Calculated properties

When Co3PtNi4 (#8) is calculated with PET-OMat-S (machine-learned potential) (remark: without LO-TO splitting), the highest Γ-point phonon frequency is 282 1/cm.

We ran PBEsol on TaCo4Al5 (#123) (remark: without LO-TO splitting) and found that its highest Γ-point phonon frequency is 412 1/cm.

When TiCo5As (#123) is calculated with PET-OMat-S (machine-learned potential) (remark: without LO-TO splitting), the highest Γ-point phonon frequency is 284 1/cm.

When Fe3GaIn2 (P4/mmm) is calculated with MACE-MPA-0 (machine-learned potential) (remark: without LO-TO splitting), the highest Γ-point phonon frequency is 208 1/cm.

When Ga2SSeTe (Pm) is calculated with PET-OMat-S+D3(BJ) (machine-learned potential) (remark: without LO-TO splitting), the highest Γ-point phonon frequency is 369 1/cm.

We ran PBEsol on Sn3P4 (P-43m) (remark: without LO-TO splitting) and found that its highest Γ-point phonon frequency is 307 1/cm.

When TlHCl2 (#11) is calculated with r2SCAN+rVV10 (remark: doubtful: it relaxed to a cell whose proportions differ from the given one's by over 8%; without LO-TO splitting), the highest Γ-point phonon frequency is 2340 1/cm.

We ran MACE-MPA-0 (machine-learned potential) on Rh4NiAgZn6 (#139) (remark: without LO-TO splitting) and found that its highest Γ-point phonon frequency is 219 1/cm.

When YZnSb (#194) is calculated with PET-OMAD-S (machine-learned potential) (remark: without LO-TO splitting), the highest Γ-point phonon frequency is 183 1/cm.

We ran r2SCAN on MnFe4Al3 (P4/mmm) (remark: doubtful: it relaxed to a cell whose proportions differ from the given one's by over 8%; without LO-TO splitting) and found that its highest Γ-point phonon frequency is 368 1/cm.

When Rb2LiScH6 (#225) is calculated with PBEsol (remark: without LO-TO splitting), the highest Γ-point phonon frequency is 1314 1/cm.

We ran PBEsol+D3(BJ) on PbH3Br (#36) (remark: without LO-TO splitting) and found that its highest Γ-point phonon frequency is 1776 1/cm.